Computed values

MgCd2Te3 (Cc), (010) surface by r2SCAN+rVV10 → surface energy σ 0.40 J/m2
TlBrCl (Fmm2), (100) surface by DFT (r2SCAN) → surface energy σ 0.06 J/m2
NaB3H8 (sodium octahydrotriborate) (Pmmn, No. 59), (021) facet by r2SCAN+rVV10 → surface energy σ 0.20 J/m2
ThRu2Ge2 (I4/mmm), (105) surface by r2SCAN+rVV10 → surface energy σ 1.80 J/m2
GeSi7O16(10-10) (P3121, No. 152) by DFT (r2SCAN) (remark: perhaps lowered by a distortion) → surface energy σ 2.19 J/m2
face-centered tetragonal indium(103) by DFT (r2SCAN) → surface energy σ 0.38 J/m2 [measured: In (I4/mmm): mean surface energy = 0.6 J/m²]
Zn4BeS5(100) (I-4m2, No. 119) by DFT (r2SCAN) → surface energy σ 0.55 J/m2
Cs2CuO2(211) (I4/mmm, No. 139) by r2SCAN+rVV10 → surface energy σ 0.32 J/m2
MgCdSn2As4 (I-4), (110) surface by r2SCAN+rVV10 → surface energy σ 0.73 J/m2
Sc5O2(100) (C2/c, No. 15) by DFT (r2SCAN) → surface energy σ 1.36 J/m2
MnNi3Ga(100) (C2/c, No. 15) by DFT (r2SCAN) → surface energy σ 1.75 J/m2
Y3Cu2Ga(11-20) (P-3m1, No. 164) by DFT (r2SCAN) → surface energy σ 1.14 J/m2
calcium-ferrite-type CaCr2O4(001) by DFT (r2SCAN) → surface energy σ 1.76 J/m2
Al5Te4Se4 (F-43m), (111) surface by DFT (r2SCAN) → surface energy σ 0.16 J/m2
Heusler Co2MnSn(311) by r2SCAN+rVV10 → surface energy σ 2.05 J/m2
Tb2TeS2 (Pnma), (013) surface by DFT (r2SCAN) → surface energy σ 0.54 J/m2